Simulation summary

Task: estimate the HSE06 result for triclinic MgCd3AsSe2I (P1).
Answer: D_calc 4.880 g cm⁻³, average nearest-neighbor distance ⟨d_NN⟩ 2.607 Å, lattice constant a 6.257 Å, unit cell dimension b 6.257 Å, length of lattice vector c 7.665 Å and mean bond length at the Cd site for 3-fold coordination 2.643 Å

Task: estimate the PET-OMat-S (machine-learned potential) result for a neutral Cr vacancy in ScWCr4 (F-43m) (24-atom cell, from the pure elements).
Answer: E_form 2.65 eV

Q: What does PBEsol give for the (101) surface of tetragonal cobalt gallium germanide (Co5Ga4Ge) (P4/mmm) (11.1 Å thick film)?
A: The work function φ is 4.19 eV.

Task: estimate the PBEsol result for tetragonal intermetallic InGa2Sn(101) surface (P4/nmm) (12.3 Å thick film).
Answer: theoretical band gap 0.00 eV